Computed values

| Compound | Case | Functional | Remark | Result |
|---|---|---|---|---|
| α-cristobalite SiO2(101) surface with 4.9 single silanols/nm² | etch step (*O)SiF3 + MeOH(g) → *OH + SiF3(OCH3)(g) (MeOH breaking the last Si-O back bond; once the site has reacted with 2 HF), periodic slab with a lateral area of 1.63 nm² | r2SCAN+rVV10 | the saddle covers only a later part of the step; charges from the smooth valence density | Bader charge of the reacting Si atom at the transition state 3.29 e; Bader charge of the reacting H atom at the transition state 0.65 e |
| pristine W(110) | reaction Ru(C6H6)(chd) → C12H13Ru* + H* (by C-H scission; Ru(C6H6)(chd) = (benzene)(1,3-cyclohexadiene)ruthenium), lateral cell area: 1.13 nm² | optB88-vdW//r2SCAN+rVV10 | r2SCAN+rVV10 missed its lab check on barriers; crowded by its periodic images; the adsorbed molecule has a nearly broken bond | transition-state energy relative to the adsorbed state 1.24 eV |
| low-density amorphous InGaZnO4 (5.24 g/cm³) | O atom (bonded to 3 In and 1 Zn; 3.68 Å from the defect) at an O vacancy (charge 0; the missing O was bonded to 1 In, 1 Ga and 1 Zn; nearest metals Ga at 1.5 Å, In at 1.9 Å, Zn at 3.0 Å, Zn at 3.4 Å and Zn at 3.7 Å) | HSE06 on r2SCAN geometries | such values missed their lab check; a learned potential made the glass | C_Q(¹⁷O) 3.94 MHz |
| amorphous oxide with a metal composition of In:Ga:Zn = 2:1:1 | In atom (neighbours O at 2.10, 2.13, 2.17, 2.17 and 2.19 Å; nearest metal In at 3.16 Å; 2.13 Å from the defect) at an O vacancy (charge +1; the missing O was bonded to 3 In; nearest metals In at 1.8 Å, In at 2.1 Å, In at 2.3 Å, In at 3.1 Å and Ga at 3.3 Å) | HSE06 on r2SCAN geometries | not checked against measurements; a learned potential made the glass; it may ionize in a larger cell; this method's Ga and In couplings were 30 to 70% too small in two measured radicals; the isotropic part lacks core polarization; this form is never the stable one in HSE06 | A_iso(¹¹⁵In) 715 MHz; principal hyperfine parameter A_ii of ¹¹⁵In (smallest in magnitude) 688 MHz; intermediate-magnitude principal value of the ¹¹⁵In hyperfine tensor 689 MHz; A_max(¹¹⁵In) (hyperfine principal value of largest magnitude) 769 MHz |
| gaseous TaCl3(OiPr)⁺ | singlet, cation of: trichloro(isopropoxo)tantalum | ωB97X-D3(BJ) | - | distance from central Ta to ligand Cl 2.226 Å; distance between the tantalum and oxygen atoms 1.775 Å; narrowest Cl–Ta–Cl angle 110 °; maximum bond angle θ(Cl-Ta-Cl) 111 °; smallest chlorine–tantalum–oxygen angle 108 °; θ_max(Cl–Ta–O) 109 ° |
| gas-phase ion-pair formation e⁻ + BMe3(NCMe) → BMe2(NCMe)⁺ + CH3⁻ + e⁻ | NCMe: acetonitrile | ωB97M-V//ωB97X-D3(BJ) | not checked against measurements | thermochemical onset at 0 K 8.29 eV |
| gas-phase dissociative ionization e⁻ + Si(OH)(OtBu)2 → Si(OH)(OtBu) + OtBu⁺ (rearranged) + 2 e⁻ | - | r2SCAN-D4//ωB97X-D3(BJ) | not checked against measurements | thermochemical onset at 0 K 8.97 eV |
| silicon-doped Hf0.5Zr0.5O2, orthorhombic, space group Pbcn (No. 60), 18.8% cation-site doping | cell and ions relaxed to zero stress, single Hf13Zr13Si6O64 SQS cell | r2SCAN+rVV10 | not checked against measurements; the monoclinic phase is strongly distorted | energy relative to the monoclinic phase 42.6 meV per formula unit |